Computed values

r2SCAN gives BiMgTaO₆ (P4̄2₁m, No. 113) (element: O) a surface oxygen vacancy formation energy of -0.78 eV.

r2SCAN gives ThRu₂Ga₂ (Fddd, No. 70) a V/N of 19 Å³/atom.

r2SCAN gives the BaHfN₂(001) surface (P4/nmm, No. 129) (remark: on (001), C next to Ba, H to Ba and N) a r2SCAN activation energy for CH₄ dissociation from the gas phase of 0.39 eV, a DFT-r2SCAN reaction barrier for CH₄ dissociation from the adsorbed molecular precursor of 0.52 eV and a DFT-r2SCAN transition-state energy for bond cleavage in CH₄ of 0.39 eV.

r2SCAN gives ordered PtSn₀.₅Ge₀.₅ (Pmmn, No. 59) a compression modulus of 154 GPa.

r2SCAN gives KTlSn₂O₃ (R3, No. 146) a crystal density of 5.45 g cm⁻³ and a cohesion energy of 3.88 eV per atom.

r2SCAN predicts that CsTi₄Ru₄Os₆Al₄As₂ (I4/mmm, No. 139) has a G of 61 GPa and an elastic modulus of 153 GPa.

r2SCAN predicts that Fe₄AlSi₃ (P4/mmm, No. 123) has a formation energy from the elements of -0.3 eV per atom.

r2SCAN predicts that Cs₁₆Rb₈La₈H₄OF₄₂ (P1, No. 1) has a crystal density of 4.08 g cm⁻³, an E_compound − E_competing phases of 43 meV/atom and a cohesion energy of 4.44 eV per atom.

r2SCAN+U predicts that FeTi₂VO₆ (P1, No. 1) has a net magnetization of 0.0 μB/atom.

r2SCAN predicts that Pr₂Pd₂O₇ (Fd3̄m, No. 227) has a formation energy from the elements of -2.0 eV per atom.

r2SCAN gives Nb₄Al₄Si₄C₁₁ (P3m1, No. 156) a formation energy from the elements of -0.3 eV per atom.

HSE06 gives Cu₂Al₂Si₃P₄Se₄ (P4̄, No. 81) a formation energy from the elements of -0.5 eV per atom.